First-principles data

Ti4In3 (No. 176), (10-10) slab, 13.8 Å thick film
functional: DFT (r2SCAN)
surface energy γ: 1.81 J/m²

HfTi2Si2 (No. 127), (100) slab, 3.4 Å thick film
functional: DFT (r2SCAN)
mean density of states in a window of roughly ±0.2 eV centred on EF: 1.352 states/eV per atom

Si2CGe (No. 25), silicon-site boron (site 6 of 6), 1 of 24 replaced
functional: DFT (r2SCAN)
cell parameter a: 3.447 angstrom
b-axis lattice constant: 3.435 angstrom
lattice parameter c: 14.97 angstrom
average of the 4 shortest interatomic distances from the doping site: 2.039 angstrom
atomic volume change ΔΩ/Ω0: -2.052 %

Ba5Pd2Sn (Fmmm), Sr substituting for Ba (site 3 of 3), 1 in 20
functional: DFT (r2SCAN)
substitutional energy: -0.09 eV

Ga2AlNP2 (No. 8), neutral missing gallium atom (site 1 of 4), 36-atom supercell, elemental reference states
functional: DFT (r2SCAN)
defect formation enthalpy ΔHf: 0.89 eV

Ni4AgAl5 (P4/mmm), (110) surface, 4.1 Å film
functional: BEEF-vdW
remark: doubtful: it includes the strain energy of another functional's geometry
surface energy γ: 1.49 J/m²

MnCo2Al (No. 225), cobalt-site gold, 1 of 16 replaced
functional: DFT (PBEsol)
substitutional energy: 0.75 eV

ZrTe5 (Cmcm), Sc substituting for Zr, 1 in 6
functional: rVV10
calculated gap between the highest occupied and lowest unoccupied levels: 0.000 eV

VIn15 (No. 71), near configuration
functional: DFT (r2SCAN)
mean density of states in a window of roughly ±0.4 eV centred on EF: 0.467 states/eV per atom
spin polarization ratio near the Fermi energy: 8.12 %
net spin magnetic moment per cell: 6.143 Bohr magnetons
largest single-site spin moment (m_max): 2.989 Bohr magnetons

Ta4MoWCo10 (No. 69)
functional: DFT (PBEsol)
mean density of states in a window of roughly ±0.4 eV centred on EF: 1.038 states/eV per atom
mixing enthalpy with respect to Pmmm Ta2WCo5 and Pmmm Ta2MoCo5: -0.308 meV atom⁻¹

Y2Ge3N4O3 (No. 113), (100) slab, 7.8 Å thick film
functional: hybrid DFT (HSE06)
calculated band gap: 2.02 eV

Ta2WN3 (No. 157), tantalum-site molybdenum, 1 of 12 replaced
functional: DFT (r2SCAN)
remark: doubtful: the cells may differ in a second way, such as a distortion that only some of them made, so their differences needn't come from the stated change
substitutional energy: 2.08 eV